DFT results

| formula | symmetry | system | functional | remark | result |
|---|---|---|---|---|---|
| tetragonal cadmium tin oxide (Cd4SnO5) | I4, No. 79 | - | MACE-MPA-0 (machine-learned potential) | - | C44 12.48 GPa; VRH Poisson's ratio 0.403; aggregate compressional wave velocity V_P 4.206 km/s; v_t (polycrystal) 1.698 km/s; elastic Debye temperature θ_D 236.0 K |
| Ti5Pt3Ni2Ge5 | C2 | - | HSE06 | - | lattice parameter along the a axis 12.97 Å; cell length b 5.800 Å; lattice parameter c 9.167 Å; calculated density 8.851 g/cm³; average distance from each atom to its closest neighbor 2.473 Å; conventional-cell β 134.8 deg |
| orthorhombic ZnHg4SeTe4 | Imm2, No. 44 | - | SOGGA | - | formation energy from the elements -0.16 eV per atom |
| orthorhombic InAl3AsPSb2 | I2_12_12_1, No. 24 | - | GW (G0W0@r2SCAN) | - | computed minimum direct band gap 1.852 eV |
| trigonal HfZr2Mn3 intermetallic | P-3m1, No. 164 | spins ferromagnetic | LDA | doubtful: the average over energy may be far from the value at the Fermi level itself, and can even change the other way | density of electronic states g(E) within roughly 0.4 eV on either side of the Fermi level 1.482 states/eV per atom |
| monoclinic Co3Pt2Cu intermetallic | C2/m, No. 12 | -1.5% biaxial strain in the (001) plane | PBEsol | - | density of electronic states g(E) within roughly 0.2 eV on either side of the Fermi level 0.838 states/eV per atom; spin polarisation of the electronic states near the Fermi level -60.09 %; highest spin moment of any atom 1.781 μB; total energy per atom referenced to zero strain 6.806 meV/atom; average in-plane stress (tensile positive) -5.791 GPa |
| tetragonal manganese fluoride (MnF2) | P4/nbm, No. 125 | - | optB88-vdW | - | net spin moment 0.01 μ_B/atom |
| rhombohedral potassium iron fluoride (KFeF6) | R-3, No. 148 | - | HSE06 | doubtful: the result may have an error that comes from the set-up or the analysis | strong-absorption edge at α = 10 × 10⁴ cm⁻¹ 4.102 eV; R at 589 nm 7.367 %; refractive index at 589 nm 1.745; extinction coefficient k at 589 nm 0.000; refractive index at 193 nm 1.722; extinction coefficient k at 193 nm 0.455 |
| tetragonal PtAlIn intermetallic | P4/nmm, No. 129 | +2.25% uniaxial strain along [100] | PBEsol | - | cell volume per atom 19.4 Å3/atom |
| rhombohedral NaAg2PCl6 | R3, No. 146 | - | r2SCAN+D3(BJ) | doubtful | electron band mass 1.61 m0 |
| orthorhombic Nb8Mo6FeNi intermetallic | Fmmm, No. 69 | at 12 GPa | r²SCAN | - | cell volume per atom 15.3 Å3/atom |
| cubic palladium antimonide (Pd3Sb) | Pm-3m, No. 221 | on the lattice of Ni3Sb | r²SCAN | - | C44 176.1 GPa; VRH Poisson's ratio 0.387; aggregate compressional wave velocity V_P 7.069 km/s; v_t (polycrystal) 3.030 km/s; elastic Debye temperature θ_D 438.1 K |
| rhombohedral Ga7P4Sb3 | R3m, No. 160 | +1.5% biaxial strain in the (11-20) plane | r²SCAN | - | computed electronic band gap 0.00 eV |
| GdAuAl4Ge2 | R-3m | - | HSE06 | - | cell volume per atom 20.0 Å3/atom |
| tetragonal europium palladium silicide (EuPd2Si2) | P4/nmm, No. 129 | - | r²SCAN | - | formation energy from the elements -0.83 eV per atom |
| RuAg4Cu5 | P3m1 | - | PBEsol | doubtful | net spin moment 0.03 μ_B/atom |
| BaScAuTe3 | Cmcm | -2.4% biaxial strain in the (001) plane | HSE06 | - | maximum first-shell Sc–neighbour separation r_max 3.046 Å; relative change in the (001) interplanar spacing 1.326 % |
| trigonal yttrium aluminum silicide (YAlSi2) | P-3m1, No. 164 | - | PET-OMat-S (machine-learned potential) | - | lowest optical-branch frequency at the BZ center (negative for an imaginary mode) 93.63 cm^-1 |
| tetragonal TiCo2Al intermetallic | P4/mmm, No. 123 | - | HSE06 | - | density of electronic states g(E) within roughly 0.2 eV on either side of the Fermi level 0.455 states/eV per atom; mean Fermi speed 3.961 10⁵ m/s |
| orthorhombic ScZr2Au3Al3 intermetallic | Amm2, No. 38 | -1% biaxial strain in the (001) plane | HSE06 | - | computed electronic band gap 0.00 eV |
| TiSnPtSe6 | P3m1 | +2% uniaxial strain along [1-100], other dimensions held | r2SCAN+rVV10 | - | R at 589 nm 44.14 %; refractive index at 589 nm 3.731; extinction coefficient k at 589 nm 2.082; refractive index at 193 nm 2.246; extinction coefficient k at 193 nm 2.065 |
| Pt5Cu7 | Cm | -3% biaxial strain in the (001) plane | r²SCAN | - | density of electronic states g(E) within roughly 0.4 eV on either side of the Fermi level 0.553 states/eV per atom; total energy per atom referenced to zero strain 15.19 meV/atom; average in-plane stress (tensile positive) -6.486 GPa |
| monoclinic YFeIn intermetallic | C2/m, No. 12 | - | PET-OMat-S (machine-learned potential) | - | formation energy from the elements -0.20 eV per atom |
| trigonal ZnAsP | P3m1, No. 156 | - | PBEsol | - | cell volume per atom 17.0 Å3/atom |
| triclinic C16H24Cl2N2O4 | P-1, No. 2 | +2% biaxial strain in the (001) plane | vdW-DF-cx | - | computed electronic band gap 1.59 eV |
| tetragonal Nb4Pb3 intermetallic | I4/mmm, No. 139 | - | PET-OMat-S (machine-learned potential) | - | formation energy from the elements 0.21 eV per atom |
| MgZrPd2 | P63/mmc | - | HSE03 | - | cell volume per atom 17.9 Å3/atom |
| monoclinic cesium iridium sulfide (Cs4IrS4) | C2/m, No. 12 | +1.5% uniaxial strain along [100] | PET-OMat-S+D3(BJ) (machine-learned potential) | not the ground state | total energy per atom referenced to zero strain 0.544 meV/atom; applied uniaxial stress (σ > 0 for tension) 0.263 GPa |
| tetragonal rhodium zinc antimonide (Rh4Zn3Sb) | I4/mmm, No. 139 | - | optB86b-vdW | - | density of electronic states g(E) within roughly 0.2 eV on either side of the Fermi level 0.220 states/eV per atom |
| tetragonal Rh4Zn3Sn intermetallic | I4/mmm, No. 139 | - | HSE06 | - | computed electronic band gap 0.00 eV |
| rhombohedral thallium tungsten oxide (Tl6WO12) | R-3, No. 148 | +2.25% shear strain between [11-20] and [0001] | PET-OMat-S (machine-learned potential) | - | total energy per atom referenced to zero strain 0.920 meV/atom; σ_shear 0.912 GPa |
| orthorhombic calcium lanthanum yttrium telluride (CaLaY2Te4) | Imma, No. 74 | Imma order with 46% unlike pairs | r²SCAN | - | computed electronic band gap 0.00 eV |